First-principles data

r2SCAN+rVV10 gives beta-TeO$_{3}$ a shear modulus of 117 GPa and a modulus of elasticity of 265 GPa.

r2SCAN+rVV10 predicts that I3 Sn1 Sr2 in P$\bar{3}$m1, trigonal has a shear modulus of 8 GPa and a modulus of elasticity of 22 GPa.